First-principles data

Calculations on WRu2Zn (space group Fm-3m) (at 7.5 GPa) with hybrid DFT (HSE06) (remark: without LO-TO splitting) yield an ω_max(Γ) of 272 cm^-1.